Calculated properties

| crystal | system | theory | remark | result |
|---|---|---|---|---|
| CH₃CC* → CH₂CC* + H* step on ruthenium/silicon-terminated CsCl-type RuSi(110) | - | r²SCAN+rVV10//rev-vdW-DF2 | not checked against measurements | reaction energy relative to isolated adsorbed species, without coadsorbate interactions 0.56 eV |
| h-BN | Hᵢ-N_B pair, C3v-symmetric defect of charge +1, computed at the measured unit-cell dimensions | HSE06 | - | H···A distance (A = nearest acceptor faced by the defect H, here N) 1.86 Å; N-H bond distance at the defect site 1.045 Å |
| bare Ru(0001) | reaction [C7H5O]* + Hf(NMe2)4 → NMe2* + [C7H5O]Hf(NMe2)3* (Hf(NMe2)4 = tetrakis(dimethylamido)hafnium) at a full inhibitor layer of benzaldehyde (bound by benzaldehyde → C7H5O* + ½ H2; 2.5 per nm²), 1.57 nm² cell, gas at 10 Pa | transition-state theory on r²SCAN+rVV10 | not checked against measurements; from a constrained structure, not a true saddle; the final products' energy is unknown; with estimated vibrations | lg(r_net / s⁻¹) per site, competing pathways excluded, T = 150 °C -21.8; lg(r_net / s⁻¹) per site, competing pathways excluded, T = 250 °C -18.9; lg(r_net / s⁻¹) per site, competing pathways excluded, T = 350 °C -16.9 |
| NiAl(110) slab, initially bare, with Br surface coverage of 17.3 atoms per square nanometre | reaction 1/2 Br2(g) → Br(surface), in-plane supercell area: 0.92 nm2 | rev-vdW-DF2//r²SCAN+rVV10 | r2SCAN+rVV10 missed its lab check; a rebuilt layer, which a real surface needn't reach | avg. reaction energy, zero to current coverage -1.28 eV; incremental reaction energy, averaged from 13.0 per nm² up to this coverage -0.66 eV |